CaRh2B2 (Fddd), r2SCAN-relaxed structure, a < b < c by DFT-PBEsol → areal ballistic conductance for transport normal to the (111) plane 0.200 ×10¹⁵ S/m²
the Σ29 (520)[001] symmetric tilt grain boundary in CsCl-type RhAl by DFT-r2SCAN (remark: not checked against measurements) → grain boundary formation energy 1.643 J/m^2, interface excess volume per area 0.51 Å
tetragonal Hf0.5Zr0.5O2:Ce (P42/nmc, Ce at 12.5% of cations), fully relaxed, single Hf14Zr14Ce4O64 SQS by DFT-PBEsol (remark: not checked against measurements) → one third of the trace of the optical dielectric tensor 5.74
amorphous InGaO_x (In/Ga = 1/5), In atom (neighbours O at 2.09, 2.10, 2.15, 2.23 and 2.47 Å; nearest metal Ga at 3.27 Å; 4.6 Å from the defect) at an O vacancy (charge +1; the missing O was bonded to 4 Ga; nearest metals Ga at 1.9 Å, Ga at 2.1 Å, Ga at 2.4 Å, Ga at 2.4 Å and Ga at 3.2 Å) by DFT-r2SCAN (remark: not checked against measurements; a learned potential made the glass; this method's Ga and In couplings were 30 to 70% too small in two measured radicals; the isotropic part lacks core polarization; this form is never the stable one in HSE06) → Fermi contact term for ¹¹⁵In 106 MHz, ¹¹⁵In HFCC (smallest-magnitude principal component) 104 MHz, ¹¹⁵In hyperfine interaction along the principal axis of second-strongest coupling 104 MHz, principal value of A(¹¹⁵In) with the largest magnitude 111 MHz
amorphous InGaZnO4 quenched at 270 K/ps, O atom (neighbours Ga at 1.87 Å (which has 4 O), In at 2.07 Å (5 O), In at 2.14 Å (5 O); 2.31 Å from the defect) at an O vacancy holding one H (charge +1; as H on metal; the missing O was bonded to 2 In and 1 Ga; nearest metals Ga at 1.9 Å, In at 2.1 Å, In at 2.5 Å, Ga at 3.5 Å and In at 3.5 Å) by DFT-r2SCAN (remark: such values missed their lab check; a learned potential made the glass) → C_Q(¹⁷O) 5.17 MHz, quadrupolar asymmetry 0.22
amorphous In-Ga-Zn oxide (In:Ga:Zn = 10:1:1), Ga atom (bonded to 4 O; 2.92 Å from the defect) at interstitial H (charge -1; as H on metal; nearest metals In at 1.8 Å, In at 2.1 Å, Ga at 2.9 Å, In at 3.6 Å and In at 3.7 Å) by DFT-r2SCAN (remark: not checked against measurements; a learned potential made the glass; usually not the lowest form at this charge; without the cell's charged background, about 0.2 eV higher per unit of positive charge; with the core hole its sign may differ) → initial-state Ga 1s core-level binding energy shift relative to the Ga average in the defect-free film -0.24 eV, initial-state contribution to the Ga 1s binding energy shift, referenced to the same atom with no defect present -0.12 eV
Co(CH2CCH2)(CO)2 adsorbed on Co(0001) by rev-vdW-DF2 (remark: this method missed its lab check; some starts fell apart, so it may be short-lived) → E_form using solid Co and CH4, H2O and H2 gases as references 5.54 eV
the transition state of the gas-phase silylation SnCl2 + Si2H6 → Sn(SiH3)Cl + SiH3Cl, singlet path by ωB97X-D3(BJ) → breaking Sn–Cl bond length 2.53 Å, Mayer bond order of the breaking Sn–Cl bond 0.57, r_Si–Si (bond being broken) 2.72 Å, Si-Si Mayer bond order (breaking bond) 0.48, Sn···Si separation in the nascent bond 2.73 Å, Mayer bond order of the developing tin–silicon bond 0.57